Computed values

DFT-r2SCAN gives MgCdAs4 [P21/c] a shear modulus μ of 20 GPa and a modulus of elasticity of 52 GPa.
DFT-r2SCAN gives monoclinic NaLaCo2O5 [P21/m] a shear modulus μ of 65 GPa and a modulus of elasticity of 170 GPa.
DFT-r2SCAN predicts that KHgF3 [Pnma] has a shear modulus μ of 12 GPa and a modulus of elasticity of 34 GPa.
DFT-r2SCAN gives hexagonal Mg3Pt5B [P-62m] a shear modulus μ of 53 GPa and a modulus of elasticity of 144 GPa.
DFT-r2SCAN predicts that tetragonal Al4SiAs2Te [I-4] has a shear modulus μ of 39 GPa and a modulus of elasticity of 98 GPa.
r2SCAN+rVV10 predicts that trigonal Ag2Hg2PdF18 [P-3] has a shear modulus μ of 7 GPa and a modulus of elasticity of 18 GPa.
r2SCAN+rVV10 gives tetragonal ordered TiRu2Sn0.5Ge0.5 [I41/amd] a shear modulus μ of 131 GPa and a modulus of elasticity of 332 GPa.
DFT-PBEsol predicts that monoclinic Mo6Co5Si2 [C2/m] has a shear modulus μ of 152 GPa and a modulus of elasticity of 388 GPa.